With HSE06, we obtain for monoclinic LuScAu₂O₆ (space group No. 10) ((100) biaxial strain, ε = +1.5%) a calculated band gap of 1.63 eV.
With optB88-vdW, we obtain for trigonal GaAl₅N₆ (space group No. 156) (-3% uniaxial strain parallel to [0001]) a calculated band gap of 3.13 eV.
With r²SCAN+SOC, we obtain for monoclinic YNbSe₄ (space group No. 15) ((010) biaxial strain, ε = -1%) a calculated band gap of 0.00 eV.
Calculations on tetragonal WPt₃In₂ (space group No. 123) with HSE06 yield a calculated band gap of 0.00 eV.